First-principles data

PET-OMAD-S (machine-learned potential) gives Sn7Si in I-42m a cell volume per atom of 25.5 A^3/atom. GGA-PBEsol gives GeSi4C in P3m1 a cell volume per atom of 17.1 A^3/atom. PBE+D4 gives K5Ba2Sb3 in I4/mmm a cell volume per atom of 44.7 A^3/atom. PET-OMat-S (machine-learned potential) predicts that MAX-phase Ta2GaC has a cell volume per atom of 14.5 A^3/atom.